Computed values

NbOBrI, isolated sheet, in-plane εxx = εyy = +3%
functional: DFT (PBE)
CBM depth below vacuum: 4.16 eV

PtTe2 (platinum ditelluride), isolated sheet
functional: DFT (PBEsol)
CBM depth below vacuum: 4.04 eV

SnO (tin monoxide), isolated sheet
functional: DFT (PBEsol)
CBM depth below vacuum: 2.52 eV

MoSSe, isolated sheet, in-plane εxx = εyy = +1.5%
functional: HSE06@PBE
CBM depth below vacuum: 3.97 eV

PbSb2Se2Te2, sheet
functional: DFT-LDA
remark: doubtful
CBM depth below vacuum: 5.36 eV

TiBr2 (titanium dibromide), isolated sheet
functional: DFT (PBEsol)
CBM depth below vacuum: 4.04 eV

SnHfS4, sheet
functional: rSCAN
CBM depth below vacuum: 6.26 eV

WS2 (tungsten disulfide), isolated sheet, in-plane εxx = εyy = -1%
functional: WC
CBM depth below vacuum: 3.72 eV

CaH2O2, isolated sheet
functional: rSCAN
CBM depth below vacuum: 0.85 eV

ordered SnS0.5Se0.5, isolated sheet, +3.2% in-plane uniaxial strain perpendicular to the shortest lattice vector, other dimensions fixed
functional: LAK
CBM depth below vacuum: 3.09 eV

SnPtSe4, sheet
functional: r2SCAN meta-GGA
CBM depth below vacuum: 4.76 eV

MoHfRe2S4Se4, isolated sheet
functional: DFT (PBE)
remark: doubtful
CBM depth below vacuum: 4.57 eV

ZrSn2Se6, sheet
functional: DFT-LDA
CBM depth below vacuum: 5.80 eV

As2ScSbSe2Te4, isolated sheet
functional: DFT (PBEsol)
remark: doubtful
CBM depth below vacuum: 4.68 eV

ordered InSe0.5S0.5, isolated sheet, in-plane εxx = εyy = -1.2%
functional: r2SCAN meta-GGA
remark: doubtful
CBM depth below vacuum: 4.28 eV

SnHfSeS3, isolated sheet
functional: revPBE
CBM depth below vacuum: 6.05 eV